DFT results

Ta₃TiSi₂ in Fmm2, No. 42 was studied in PET-OMat-S (machine-learned potential), where its lowest zone-centre optic mode frequency (negative when imaginary) equals 105.9 cm^-1.